Calculations on P_{In}[0] (next to 1 As and 3 P) in orthorhombic In3P2As (Imm2) (simulation box of 30 atoms) with PBEsol yield a mean radial displacement of the defect's first coordination shell (positive outward) of -0.123 Å and a largest host-atom relaxation distance of 0.184 Å.

Calculations on V_{N}[0] (next to 4 Ge) in rhombohedral ordered Si0.5Ge2.5N4 (R-3m) (simulation box of 28 atoms) with PBEsol yield a mean radial displacement of the defect's first coordination shell (positive outward) of -0.027 Å and a largest host-atom relaxation distance of 0.160 Å.

With LDA, we obtain for V_{O}[0] (site 1 of 6) in trigonal MgCdZn4O6 (P3m1) (simulation box of 36 atoms) a mean radial displacement of the defect's first coordination shell (positive outward) of -0.257 Å and a largest host-atom relaxation distance of 0.318 Å.

Calculations on V_{O}[0] (site 2 of 3) in orthorhombic WTi3O8 (Cmmm) (simulation box of 24 atoms) with PBEsol yield a mean radial displacement of the defect's first coordination shell (positive outward) of 0.340 Å and a largest host-atom relaxation distance of 0.343 Å.

Calculations on V_{O}[0] in cubic potassium metatantalate (simulation box of 35 atoms) with PBEsol yield a mean radial displacement of the defect's first coordination shell (positive outward) of 0.134 Å and a largest host-atom relaxation distance of 0.134 Å.

Calculations on V_{Nb}[0] in trigonal WNbSe2Te2 (P3m1) (simulation box of 24 atoms) with PBE+D3(BJ) yield a mean radial displacement of the defect's first coordination shell (positive outward) of -0.008 Å and a largest host-atom relaxation distance of 0.160 Å.

Calculations on a neutral Ta vacancy (site 1 of 3) in Ta5MoN6 (P-31m) (36-atom cell) with PBE yield a mean radial displacement of the defect's first coordination shell (positive outward) of 0.049 Å and a largest host-atom relaxation distance of 0.157 Å.

With LDA, we obtain for a neutral In-on-As antisite (next to 2 Ga and 2 In) in InGa2Al2As5 (Imm2) (30-atom cell) a mean radial displacement of the defect's first coordination shell (positive outward) of 0.093 Å and a largest host-atom relaxation distance of 0.173 Å.

Calculations on V_{F}[0] in rhombohedral CsBe2BO3F2 (R32) (simulation box of 36 atoms) with PBEsol yield a mean radial displacement of the defect's first coordination shell (positive outward) of 0.061 Å and a largest host-atom relaxation distance of 0.061 Å.

With PBEsol, we obtain for V_{Si}[0] in β-tin elemental silicon (I41/amd) (simulation box of 32 atoms) a mean radial displacement of the defect's first coordination shell (positive outward) of 0.034 Å and a largest host-atom relaxation distance of 0.113 Å.

With PBEsol, we obtain for a neutral Ti vacancy in rutile TiO2 (P42/mnm) (24-atom cell) a mean radial displacement of the defect's first coordination shell (positive outward) of 0.169 Å and a largest host-atom relaxation distance of 0.425 Å.

Calculations on V_{O}[0] in tetragonal thorium oxide sulfide (P4/nmm) (simulation box of 24 atoms) with r2SCAN yield a mean radial displacement of the defect's first coordination shell (positive outward) of 0.047 Å and a largest host-atom relaxation distance of 0.048 Å.

Calculations on a neutral O vacancy (site 5 of 5) in TaNbO5 (Pm) (28-atom cell) with PBE yield a mean radial displacement of the defect's first coordination shell (positive outward) of 0.312 Å and a largest host-atom relaxation distance of 0.372 Å.

With PBEsol, we obtain for C_{Si}[0] (site 2 of 2) in trigonal ordered Ge0.5Si0.5C (P3m1) (simulation box of 32 atoms) a mean radial displacement of the defect's first coordination shell (positive outward) of -0.190 Å and a largest host-atom relaxation distance of 0.220 Å.

Calculations on V_{C}[0] (site 2 of 2) in rhombohedral Si3C2 (R-3m) (simulation box of 40 atoms) with PBE yield a mean radial displacement of the defect's first coordination shell (positive outward) of -0.022 Å and a largest host-atom relaxation distance of 0.187 Å.

With PBE, we obtain for a neutral Al-on-Cu antisite in 2H-CuAlO2 (P63/mmc) (32-atom cell) a mean radial displacement of the defect's first coordination shell (positive outward) of 0.020 Å and a largest host-atom relaxation distance of 0.023 Å.